hexagonal cesium vanadium trichloride [P63/mmc], +1.5% biaxial strain in the (0001) plane / DFT-HSE06 (remark: doubtful: the run may have ended in a false, metastable or unconverged electronic or spin state) / net magnetic moment: 0.5 μB/atom
tetragonal zirconium germanate [P4/nbm], +1% biaxial strain in the (001) plane / GW (G₀W₀@r2SCAN) / calculated band gap: 5.4 eV
NaLaTl2I6 [R3] / PET-OMat-S (machine-learned potential) / shear modulus (Hill average): 4.05 GPa / Young's modulus (Hill average): 10.86 GPa / elastic constant C11: 17.54 GPa / elastic constant C12: 9.89 GPa / elastic constant C13: 8.65 GPa / elastic constant C33: 13.40 GPa
orthorhombic Ge5Si4C [Imm2], +1% biaxial strain in the (001) plane / DFT-PBEsol / calculated band gap: 0.0 eV